compound, symmetry, case, theory, remark, formation energy [eV]
ordered Hg0.375Zn0.625S, Pm, "V_Hg⁰ (site 3 of 3), 32-atom cell, from the pure elements", HSE, doubtful: it includes the strain energy of another functional's geometry, 3.3
LaPt4Ge12, Im-3, "neutral C interstitial, 34-atom cell, from the pure elements", rev-vdW-DF2, doubtful: it includes the strain energy of another functional's geometry, 2.9
Sr2MgS3, P-3m1, "V_S⁰ (next to 3 Mg and 3 Sr), 24-atom cell, from the pure elements", r2SCAN+rVV10, -, 5.2
FePt4Pd4, I4/mmm, "V_Pd⁰, 27-atom cell, from the pure elements", r²SCAN, doubtful: it includes the strain energy of another functional's geometry, 1.3
Pb6S2Se3Te, P3m1, "neutral Se-on-S antisite (site 1 of 2), 36-atom cell, from the pure elements", SCAN, doubtful: it includes the strain energy of another functional's geometry, 0.0
Hf3Rh2CuGaAl2, Cm, "neutral Hf vacancy (site 2 of 2), 27-atom cell, from the pure elements", WC, doubtful: it includes the strain energy of another functional's geometry, 3.4
Ni9Ga2As, P4/mmm, "Ni_Ga⁰, 48-atom cell, from the pure elements", PET-OMat-S (machine-learned potential), -, 1.5
Ti4N3, Cmmm, "Ti_i⁰, 28-atom cell, N-rich", LDA, doubtful: it includes the strain energy of another functional's geometry, 9.4
Ca2CuGa3Al4, P-4m2, "V_Ga⁰ (5-fold site), 30-atom cell, from the pure elements", HSE, doubtful: it includes the strain energy of another functional's geometry, 1.6
VRuCoPt, Pmmm, "Pt_V⁰, 32-atom cell, from the pure elements", HSE, doubtful: it includes the strain energy of another functional's geometry, 2.5
MgSc2Al9, P4/mmm, "neutral Al-on-Mg antisite, 48-atom cell, from the pure elements", r2SCAN+D3(BJ)-ATM, -, 0.4
Ga2Al2N3P, R3m, "P_Ga⁰ (next to 1 N), 32-atom cell, from the pure elements", HSE, doubtful: it includes the strain energy of another functional's geometry, 0.5
HfTi5C3N3, P4mm, "C_N⁰ (site 3 of 3), 48-atom cell, from the pure elements", r2SCAN+SOC, -, 1.6
Mg14GaSn, Amm2, "V_Mg⁰ (site 7 of 7), 32-atom cell, from the pure elements", HSE, doubtful: it includes the strain energy of another functional's geometry, 0.6
IrAsTe, Pmn21, "V_As⁰, 24-atom cell, from the pure elements", PET-OMat-S (machine-learned potential), -, 3.1
MgIn4Ga4, I4/mmm, "He_i⁰, 27-atom cell, from the pure elements", r²SCAN, -, 2.4
NbMoS2Se2, Pm, "V_S⁰ (site 1 of 4), 24-atom cell, from the pure elements", r2SCAN+rVV10, -, 3.8
NbPt3, I4/mmm, "V_Nb⁰, 36-atom cell, Pt-rich", HSE, doubtful: it includes the strain energy of another functional's geometry, 0.8
Sr2PtZn3Ga4, P-4m2, "neutral Ga vacancy (site 1 of 3), 30-atom cell, from the pure elements", r²SCAN, -, 1.0
InAlSe3, Cmc21, "neutral Se-on-Al antisite, 30-atom cell, from the pure elements", SevenNet-l3i5+D3(BJ) (machine-learned potential), -, 2.9
Mg2ZnGa9, P4/mmm, "Mg_i⁰, 24-atom cell, from the pure elements", r²SCAN, doubtful, -0.2
SnGe5, Cm, "V_Sn⁰ (site 2 of 2), 36-atom cell, Ge-rich", SevenNet-l3i5 (machine-learned potential), -, 1.5
NaBaIrH6, F-43m, "Na_Ir⁰, 72-atom cell, from the pure elements", GGA-PBEsol, -, 7.9
In5N2P3, Cm, "P_i⁰, 30-atom cell, from the pure elements", r²SCAN, -, 2.7
Sn3Si4C3, P1, "V_Si⁰ (site 3 of 4), 30-atom cell, from the pure elements", AM05, doubtful: it includes the strain energy of another functional's geometry, 0.0
Na3Sr2CaSb2Bi, Amm2, "neutral Bi vacancy, 36-atom cell, from the pure elements", HSE, doubtful: it includes the strain energy of another functional's geometry, 3.2
Cd3Hg2ZnTe6, P1, "neutral Te vacancy (site 1 of 6), 36-atom cell, from the pure elements", HSE, doubtful: it includes the strain energy of another functional's geometry, 1.9
Ca2AgGa5, P21/m, "V_Ag⁰, 32-atom cell, from the pure elements", rev-vdW-DF2, doubtful: it includes the strain energy of another functional's geometry, 0.6
Ba8Sb5Te, I-4, "Te_Sb⁰ (site 1 of 2), 28-atom cell, from the pure elements", r2SCAN+SOC, doubtful: it includes the strain energy of another functional's geometry, -2.0
Pt4Pd3, Immm, "neutral Pd vacancy (next to 2 Pd and 10 Pt), 35-atom cell, Pd-rich", r²SCAN, -, 1.0
In6NPAs4, C2, "P_As⁰ (site 2 of 4), 36-atom cell, from the pure elements", BEEF-vdW, doubtful: it includes the strain energy of another functional's geometry, -0.1
Co6Hf2ZrSi6, C2/m, "Zr_Hf⁰, 30-atom cell, from the pure elements", r2SCAN+rVV10, -, -0.3